Simulation summary

1. Si: silicon with 3 O added, structure e5c5d4: PBEsol energy relative to the starting structure -0.51 eV